[rev-vdW-DF2] decomposition of surface-bound MoH(CO)₂ to surface-bound Mo(CO)₂ and hydrogen adatom on Mo(110) (remark: this method puts whole depositions too far uphill): energy change of the surface reaction, each species adsorbed on its own = 0.03 eV
[optB88-vdW//rev-vdW-DF2] decomposition of surface-bound CH₃CH(CH₃)CH₃ to surface-bound CH₃C(CH₃)CH₃ and hydrogen adatom on Ru(10-15) (remark: not checked against measurements): energy change of the surface reaction, each species adsorbed on its own = -0.17 eV